[rev-vdW-DF2//r2SCAN+rVV10] Cu(100) with 3.9 I/nm² on the terrace, etch step *CuI + *I → CuI2(g) (the Cu is an adatom, and takes I from the terrace), 1.01 nm² cell (remark: not checked against measurements): reaction energy with the adsorbed products as the final state = -0.02 eV, E_rxn to the adsorbed product (lowest-energy configuration found) = -0.31 eV
[rev-vdW-DF2] reaction Ti(N(CH3)2)2(NH3)Cl2* → Ti(N(CH3)2)2(HCl)(NH2)Cl* on N/Ti-terminated TiN(100) (remark: this method puts whole depositions too far uphill): reaction energy relative to isolated adsorbed species, without coadsorbate interactions = 1.43 eV
[optB88-vdW//rev-vdW-DF2] conversion of *cyclo[C(CH₂CH₃)(O)CHCHCHCH] to *EtCp and *O on the (0001) facet of Co (remark: not checked against measurements): reaction energy relative to isolated adsorbed species, without coadsorbate interactions = -1.07 eV
[r2SCAN+rVV10] clean 2×1-reconstructed Si(001) surface containing rebonded SB steps, reaction SiHCl(g) → SiHCl* (addition to dangling bonds; the Si atom bridges the two sites) at two neighbouring rebonded atoms at a step's foot (bare Si and bare Si), 4.73 nm² cell (remark: not checked against measurements; a structure isn't fully relaxed; the steps were kept buckled, though a level form with spins is lower in some methods): E(product) − E(separated reactants) = -3.65 eV
[RPBE//rev-vdW-DF2] reaction of adsorbed Al(CH₃)₃Cl with adsorbed TiCl₃ to give adsorbed Al(CH₃)₂Cl and adsorbed Ti(CH₃)Cl₃ on Al-terminated γ-TiAl(110) (remark: this method puts whole depositions too far uphill; may include the slab's own magnetism): reaction energy relative to isolated adsorbed species, without coadsorbate interactions = -0.49 eV
[rev-vdW-DF2//r2SCAN+rVV10] clean (110) facet of W, reaction SiH3(NiPr2) → SiH3* + NiPr2* (SiH3(NiPr2) = (diisopropylamino)silane) at a full inhibitor layer of butanethiol (bound by BuSH → C4H9* + S* + ½ H2; 2.7 per nm²), 1.48 nm² cell (remark: not checked against measurements; the inhibitors move aside, over an unknown barrier): final-state energy with products adsorbed, relative to reactants at infinite separation = 0.41 eV
[ωB97M-V//r2SCAN+rVV10] hydroxylated hexagonal La₂O₃(0001) slab with a surface OH concentration of 10.0 nm⁻², reaction HfCl4 → HfCl3* + Cl*, 1.20 nm² cell (remark: not checked against measurements; other bonds change too; the slab has a lower form; the surface has many forms, and lower ones may exist): final-state energy with products adsorbed, relative to reactants at infinite separation = -4.25 eV
[optB88-vdW//r2SCAN+rVV10] amorphous SiO₂ with 4.1 OH/nm², reaction O-[C4H12NSi]* + HfCp2Me2 → O-Hf(C5H5)2Me* + [C4H12NSi]Me (HfCp2Me2 = bis(cyclopentadienyl)dimethylhafnium) at a full inhibitor layer of bis(dimethylamino)dimethylsilane (bound by SiMe2(NMe2)2 + H* → SiC4H12N* + C2H7N; 2.1 per nm²), less one molecule per cell,, 1.45 nm² cell (remark: not checked against measurements; one patch of a glass that a learned potential made; the reference layer relaxed to a lower form; the slab has a lower form): final-state energy with products adsorbed, relative to reactants at infinite separation = -0.65 eV, net reaction energy with reactants and products at infinite separation = -0.36 eV
[r2SCAN+rVV10] amorphous Si₃N₄ network, reaction Si-N + H2 → Si-H + H-N of one molecule with one Si-N bond, mean over 3 typical bonds (remark: this method missed its lab check on reaction energies; a learned potential made the glass; many such bonds gave no path; at some sites the attacked bond doesn't fully break): reaction energy ΔE referenced to the isolated molecule and the bare glass, negative if favorable = 1.25 eV
[optB88-vdW//r2SCAN+rVV10] clean (0001) facet of Ru, reaction Ru(cymene)(chd) → C16H21Ru* + H* (by C-H scission; Ru(cymene)(chd) = (1,3-cyclohexadiene)(p-cymene)ruthenium) at a full inhibitor layer of bis(dimethylamino)dimethylsilane (bound by SiMe2(NMe2)2 → SiC6H17N2* + ½ H2; 1.9 per nm²), 1.57 nm² cell (remark: not checked against measurements; the inhibitors move aside, over an unknown barrier): final-state energy with products adsorbed, relative to reactants at infinite separation = 0.76 eV
[rev-vdW-DF2//r2SCAN+rVV10] clean TiSi₂(001) with the C54 structure, reaction RuCpEt(CO)2 → Ru(C5H5)(CO)2* + Et* (RuCpEt(CO)2 = dicarbonyl(cyclopentadienyl)(ethyl)ruthenium), 1.57 nm² cell (remark: not checked against measurements; other bonds change too; the slab has a lower form): energy change from isolated reactants to adsorbed products, surface annealed = -3.15 eV
[optB88-vdW//rev-vdW-DF2] the reaction SiCH3* → CH3* + Si* on Si-terminated MnP-type RhSi(011) (axes b < a < c) (remark: not checked against measurements): reaction energy relative to isolated adsorbed species, without coadsorbate interactions = -0.26 eV
[rev-vdW-DF2] the reaction CH2CNHCH2* → CH2CNHCH* + H* on Rh(111) (remark: not checked against measurements): reaction energy relative to isolated adsorbed species, without coadsorbate interactions = 0.02 eV
[optB88-vdW//rev-vdW-DF2] decomposition of surface-bound BHF to surface-bound BH and fluorine adatom on Mo(321) (remark: not checked against measurements): reaction energy relative to isolated adsorbed species, without coadsorbate interactions = -0.85 eV
[RPBE//r2SCAN+rVV10] clean Cu₂O(111) surface, etch step HBr(g) → Br (on 1 Cu) + H (on 1 O) (HBr splitting its H-Br bond, starting over Cu and O), 1.24 nm² cell (remark: not checked against measurements; the surface is metastable, as it has a lower form): energy change on forming the product from the separated reactants = -1.35 eV
[RPBE//rev-vdW-DF2] the reaction AlCpCl* → Al(Cp)* + Cl* on Al-terminated RuAl(100) (remark: this method puts whole depositions too far uphill): reaction energy relative to isolated adsorbed species, without coadsorbate interactions = -0.06 eV
[rev-vdW-DF2//r2SCAN+rVV10] hydroxylated m-ZrO₂(1̄11) with 4.5 × 10¹⁴ bridging OH/cm², reaction O-H* + MoCl5 → O-MoCl4* + HCl at a full inhibitor layer of butanethiol (bound by BuSH + OH* → C4H9S* + H2O; 3.0 per nm²), less one molecule per cell,, 1.33 nm² cell (remark: not checked against measurements): net reaction energy with reactants and products at infinite separation = -0.83 eV
[optB88-vdW//r2SCAN+rVV10] amorphous Al₂O₃ with 7.2 OH/nm², reaction O-H* + MoOCl4 → O-MoOCl3* + HCl at a full inhibitor layer of butylphosphonic acid (bound by BuPO3H2 + OH* → PC4H10O3* + H2O; 5.4 per nm²), less one molecule per cell,, 1.11 nm² cell (remark: not checked against measurements; one patch of a glass that a learned potential made; the reference layer relaxed to a lower form; the slab has a lower form): net reaction energy with reactants and products at infinite separation = 0.13 eV
[rev-vdW-DF2] HfHN* → HfN* + H* on the Hf/N-terminated HfN(100) surface (remark: this method puts whole depositions too far uphill; the program warned about an electronic state): reaction energy relative to isolated adsorbed species, without coadsorbate interactions = 0.46 eV
[r2SCAN+rVV10] otherwise H-passivated Si(001)-2×1 surface, reaction SiH3* + H* → SiH2* + H2(g) (elimination from an adsorbed fragment; the group's H leaves with the other site's H) at the two atoms of one dimer (Ge-SiH3 and Ge-H), 2.36 nm² cell (remark: not checked against measurements; a structure isn't fully relaxed; the path's product lies well above the lowest): ΔE(ads. products), pre-desorption reaction energy = 2.33 eV, desorption energy of the gaseous product = 0.02 eV
[r2SCAN+rVV10//rev-vdW-DF2] cyclo[C(CH₂CH₃)(SiI)CHCHCHCH]* → EtCp* + SiI* on Ni/Si-terminated NiSi(111) (remark: not checked against measurements): reaction energy relative to isolated adsorbed species, without coadsorbate interactions = -1.21 eV
[optB88-vdW//r2SCAN+rVV10] wurtzite-type CoO(0001) surface with a bridging OH coverage of 5.7 nm⁻² (model of the native oxide of Co), reaction [C2H3O2]* + Ru(tmm)(CO)3 → [C2H3O2]Ru(tmm)(CO)2* + CO (Ru(tmm)(CO)3 = tricarbonyl(trimethylenemethane)ruthenium) at a full inhibitor layer of acetic acid (bound by AcOH + OH* → C2H3O2* + H2O; 5.7 per nm²), less one molecule per cell,, 1.40 nm² cell (remark: not checked against measurements; this method nearly closes the oxide's gap): final-state energy with products adsorbed, relative to reactants at infinite separation = 0.54 eV, net reaction energy with reactants and products at infinite separation = 1.52 eV
[rev-vdW-DF2] CH₂OH(ads) → HCHO(ads) + H(ads) on NiAl(110) with mixed Al/Ni termination (remark: not checked against measurements): reaction energy relative to isolated adsorbed species, without coadsorbate interactions = -0.48 eV
[rev-vdW-DF2 on r2SCAN+rVV10 geometries] borosilicate glass with four B to 15 Si (modelled as Si30B8O72), reaction B-O + NH3 → B-NH2 + H-O of one molecule with one B-O bond, mean over 3 typical bonds (remark: the same calculation in r2SCAN+rVV10 missed its lab check on reaction energies; the glass is a bond-switching model): reaction energy ΔE referenced to the isolated molecule and the bare glass, negative if favorable = 0.23 eV